Calculated properties

ordered AlSe$_{0.75}$S$_{0.25}$ (space group P3m1, No. 156) by PET-MAD-S 1.6+D3(BJ) (machine-learned potential) -> K$_0$ 31 GPa
Nb$_4$VC$_2$N$_3$ (space group Cm, No. 8), -2% biaxial strain in the (001) plane by PBEsol -> maximum distance from V to its first-shell neighbors 2.279 Å, out-of-plane strain normal to (001) 1.403 %
ordered In$_{0.5}$Ga$_{1.5}$O$_3$ (space group Cm, No. 8), -2% biaxial strain in the (010) plane by PBE -> volume per atom 11.6 Å3/atom
Cu7Ni (space group Fm-3m), -2.4% biaxial strain in the (001) plane by PBE -> N(E) within ~0.2 eV of E$_F$ 0.322 states/eV per atom
Au$_9$Ag$_2$CuIn$_3$ (space group P3m1, No. 156), at 4 GPa by PBE -> relative volume variation -3.900 %
BaAl$_2$ZrO$_6$ (space group R32, No. 155) by r²SCAN -> calculated electronic band gap 3.54 eV
CuCdO2 (space group P3m1) by LDA -> formation energy from the elements -0.80 eV per atom
Hf2CN (space group P4/mmm) by PBE -> N(E) within ~0.4 eV of E$_F$ 0.223 states/eV per atom, isotropic shear modulus μ (Hill approximation) 192.1 GPa, polycrystalline Young's modulus (Hill) 459.0 GPa, C$_{11}$ 497.5 GPa, C$_{12}$ 147.8 GPa, C$_{13}$ 104.9 GPa
ordered Sc$_{0.5}$In$_{0.5}$N (space group R-3m, No. 166) by LDA -> m$_e$* 0.70 mₑ
LiBaGaP2 (space group I-4m2), -2% uniaxial strain along [001] by PBE+D3 -> hole effective mass (harmonic mean over directions) 0.246 mₑ, energy relative to the unstrained structure 2.161 meV/atom, uniaxial stress (+ tensile, − compressive) -1.588 GPa
Ta (space group Im-3m) by PBE -> K$_0$ 195 GPa [expt.: bulk modulus 194 GPa (isothermal, pressure derivative fixed from ultrasonics, diamond anvil cell XRD)]
ZrCrN2 (space group P4/mmm), on the lattice of ZrTiN2 by PBEsol -> frequency of the lowest Γ-point optical mode (negative values denote imaginary frequencies) 158.1 cm⁻¹